First-principles data

* pristine (110) surface of NiAl, reaction MoO2Cl2 → MoOCl2* + O*, 0.92 nm² periodic slab model: RPBE//r2SCAN+rVV10 (remark: not checked against measurements; other bonds change too) ΔE, separated reactants → adsorbed products -0.29 eV
* amorphous HfO₂ with 6.7×10¹⁴ OH/cm², reaction [C2H3O2]* + Hf(MeCp)2Me2 → Me* + [C2H3O2]Hf(MeCp)2Me* (Hf(MeCp)2Me2 = dimethylbis(methylcyclopentadienyl)hafnium) at a full inhibitor layer of acetic acid (bound by AcOH + OH* → C2H3O2* + H2O; 6.7 per nm²), 1.19 nm² periodic slab model: rev-vdW-DF2//r2SCAN+rVV10 (remark: not checked against measurements; one patch of a glass that a learned potential made; other bonds change too) ΔE, separated reactants → adsorbed products 1.00 eV
* cleavage of oxygen from surface-bound CH₃O, with CH₃ and O both staying adsorbed, on Al₃Ta(110) terminated by aluminum: r2SCAN+rVV10//rev-vdW-DF2 (remark: not checked against measurements) Δ_rE for separately adsorbed species -0.79 eV
* bare InN(101̄0) surface, reaction Zn (adatom) + In (top layer) → Zn (top layer) + In (adatom) (an adatom's exchange into the top layer), 1.61 nm² simulation cell: RPBE//r2SCAN+rVV10 (remark: not checked against measurements) E_rxn -0.81 eV
* (001)-(2×1) surface of Si, clean away from the reaction site, reaction AsH* → As* + H* (decomposition of an adsorbed fragment; the group's H moves to a surface Si atom that is three or more bonds from its site) bridging neighbouring atoms of two dimers in one row (Si and Si), 2.36 nm² simulation cell: HSE06-D3(BJ)//r2SCAN+rVV10 (remark: not checked against measurements; the path was followed in a higher electronic state; the reference surface relaxed to a lower form) E_rxn -0.74 eV
* reaction Ni(CH3N(CH3)CH2C(CH3)O)(dmap)* → Ni(dmap)* + CH3N(CH3)CH2C(CH3)O* on Ni-terminated δ-Ni2Si(100) (axes b < a < c), dmap: 1-dimethylamino-2-propoxide: rev-vdW-DF2 (remark: this method puts whole depositions too far uphill) Δ_rE for separately adsorbed species -0.66 eV
* reaction TaNCl* → TaN* + Cl* on N-terminated ε-TaN(10-11): optB88-vdW//rev-vdW-DF2 (remark: this method puts whole depositions too far uphill) Δ_rE for separately adsorbed species 0.07 eV
* reaction Rh(PF₃)* → Rh* + PF₃* on Al/Rh-terminated RhAl(110): r2SCAN+rVV10//rev-vdW-DF2 (remark: this method puts whole depositions too far uphill) Δ_rE for separately adsorbed species -0.01 eV
* elementary step Si₃H₈* + Cl* → SiH₃SiH₂SiH₂* + HCl* on hexagonal MoSi₂(101̄1) with Si termination: optB88-vdW//rev-vdW-DF2 (remark: not checked against measurements; a bond is so stretched that an adsorbate may be little more than its pieces) Δ_rE for separately adsorbed species 0.54 eV
* elementary step CH₃CNCH₃* + * → CH₃CNCH₂* + H* on θ-CuAl₂(001) with Al termination: optB88-vdW//rev-vdW-DF2 (remark: not checked against measurements) Δ_rE for separately adsorbed species 0.28 eV
* amorphous Ta₂O₅ with 4.7×10¹⁴ OH/cm², reaction [C5H7O2]* + HfCl4 → Cl* + [C5H7O2]HfCl3* at a full inhibitor layer of acetylacetone (enol) (bound by Hacac + OH* → C5H7O2* + H2O; 3.1 per nm²), 1.27 nm² periodic slab model: r2SCAN+rVV10 (remark: not checked against measurements; in the adsorbed product the ligand only bridges to the surface; one patch of a glass that a learned potential made; the slab has a lower form) ΔE, separated reactants → adsorbed products -1.22 eV
* the reaction NH3* → NH2* + H* on Ni/Si-terminated NiSi(010) (axes b < a < c): optB88-vdW//rev-vdW-DF2 (remark: not checked against measurements) Δ_rE for separately adsorbed species -0.36 eV